Computed values

PBE run on half-Heusler ScPdSb, (110) plane strained biaxially by +1.5% finished: strain energy = 5.147 meV per atom, avg. in-plane stress (+ = tension) = 2.432 GPa
PET-OMat-S+D3(BJ) (machine-learned potential) run on Ga2TeSe, nanosheet, +3% uniaxial strain along the shortest lattice vector finished: strain energy = 5.440 meV per atom, in-plane uniaxial stress (+ tensile, − compressive) = 1.679 N/m
MACE-MPA-0 (machine-learned potential) run on PtCo3GeSi3 [Pm], +2.4% biaxial strain in the (001) plane, other dimensions held finished: strain energy = 17.81 meV per atom, avg. in-plane stress (+ = tension) = 8.607 GPa
PBE run on B20 CoSi [P213], +1.5% biaxial strain in the (111) plane finished: strain energy = 5.980 meV per atom, avg. in-plane stress (+ = tension) = 5.931 GPa
PET-OMat-S (machine-learned potential) run on Sb2SeTe2, sheet, +2% uniaxial strain along a shortest lattice vector finished: strain energy = 1.720 meV per atom, in-plane uniaxial stress (+ tensile, − compressive) = 0.870 N/m
PBEsol run on monoclinic In5PAs4 [Cm], (001) plane strained biaxially by -1.5% finished: strain energy = 3.674 meV per atom, avg. in-plane stress (+ = tension) = -1.425 GPa
PBE run on rhombohedral PbB2GeO6 [R-3], (0001) plane strained biaxially by -1.5% finished: strain energy = 4.145 meV per atom, avg. in-plane stress (+ = tension) = -3.803 GPa
PET-MAD-S 1.6+D3(BJ) (machine-learned potential) run on monoclinic W4S7Te [Cm], +0.8% axial strain in the [100] direction finished: strain energy = 0.810 meV per atom, uniaxial stress σ (positive in tension) = 1.697 GPa
PBE run on O3-NaScO2 [R-3m], +2.4% axial strain in the [0001] direction finished: strain energy = 3.187 meV per atom, uniaxial stress σ (positive in tension) = 3.766 GPa
GFN1-xTB (tight binding) run on InAl2As3 [P3m1], -1% biaxial strain in the (0001) plane finished: strain energy = 1.497 meV per atom, avg. in-plane stress (+ = tension) = -1.041 GPa
PET-OMat-S (machine-learned potential) run on GaAlN2 [P3m1], +1.6% biaxial strain in the (0001) plane, other dimensions held finished: strain energy = 8.036 meV per atom, avg. in-plane stress (+ = tension) = 6.935 GPa
PBE run on trigonal lanthanum yttrium sulfide [P3m1], +2.4% axial strain in the [0001] direction finished: strain energy = 1.511 meV per atom, uniaxial stress σ (positive in tension) = 0.835 GPa
SevenNet-l3i5 (machine-learned potential) run on monoclinic KNaCo4Se4 [C2/m], (001) plane strained biaxially by -1.5% finished: strain energy = 1.931 meV per atom, avg. in-plane stress (+ = tension) = -1.084 GPa
PBEsol run on cubic gallium nitride, +2.4% biaxial (001) strain at constant perpendicular cell length finished: strain energy = 15.85 meV per atom, avg. in-plane stress (+ = tension) = 9.023 GPa
BKS (force field) run on SiO2 [C2221], -1% biaxial strain in the (001) plane finished: strain energy = 0.531 meV per atom, avg. in-plane stress (+ = tension) = -0.574 GPa
PET-OMat-S (machine-learned potential) run on Al2PSb [P-4m2], +1.2% uniaxial strain along [100] finished: strain energy = 1.162 meV per atom, uniaxial stress σ (positive in tension) = 1.165 GPa
PBEsol+U run on cubic perovskite BTO, +3% biaxial (001) strain at constant perpendicular cell length finished: strain energy = 26.51 meV per atom, avg. in-plane stress (+ = tension) = 10.54 GPa
PET-MAD-S 1.6 (machine-learned potential) run on monoclinic GeSi2N4 [Pm], +1.6% biaxial (001) strain at constant perpendicular cell length finished: strain energy = 9.215 meV per atom, avg. in-plane stress (+ = tension) = 8.085 GPa
PBEsol run on tetragonal TaNbRu2 [P4/mmm], (001) plane strained biaxially by +0.75% (remark: doubtful) finished: strain energy = 1.474 meV per atom
PBEsol+U run on orthorhombic TiWO5 [Amm2], +2.4% biaxial (010) strain at constant perpendicular cell length finished: strain energy = 23.10 meV per atom, avg. in-plane stress (+ = tension) = 11.20 GPa
PBEsol run on BaAg2GeS4 [I-42m], +3% biaxial strain in the (001) plane, other dimensions held finished: strain energy = 17.63 meV per atom, avg. in-plane stress (+ = tension) = 3.952 GPa
PET-OMat-S+D3(BJ) (machine-learned potential) run on monoclinic copper(I) tetrachloroaluminate [P2/m], -1.2% axial strain in the [100] direction finished: strain energy = 0.275 meV per atom, uniaxial stress σ (positive in tension) = -0.371 GPa
r2SCAN run on brookite TiO2 [Pbca], +1.8% shear strain between [010] and [001] finished: strain energy = 1.064 meV per atom, τ = 1.797 GPa
PET-OMat-S (machine-learned potential) run on rhombohedral TiTaC2 [R-3m], +3% biaxial (0001) strain at constant perpendicular cell length finished: strain energy = 37.85 meV per atom, avg. in-plane stress (+ = tension) = 17.77 GPa